AgCo7O8 in R-3m, +1.5% uniaxial strain along [0001]; CHGNet 0.3.0 (machine-learned potential) (remark: doubtful: it relaxed to a cell whose proportions differ from the given one's by over 8%); strain-induced change in total energy 0.360 meV/atom; applied uniaxial stress (σ > 0 for tension) 0.903 GPa
Cd2Zn2S3Se in P3m1, no. 156, -1.5% (0001) biaxial strain; Stillinger-Weber (force field); strain-induced change in total energy 4.687 meV/atom; average in-plane stress (tensile positive) -2.196 GPa
GeSb2Te4 in R-3m, no. 166, (0001)-plane biaxial strain: +1%, cell clamped out of plane; MACE-MPA-0 (machine-learned potential); strain-induced change in total energy 1.562 meV/atom; average in-plane stress (tensile positive) 0.812 GPa
Ba2TiTaO6 in P4/mmm, no. 123, -1% (110) biaxial strain; MACE-MPA-0 (machine-learned potential); strain-induced change in total energy 2.598 meV/atom; average in-plane stress (tensile positive) -3.096 GPa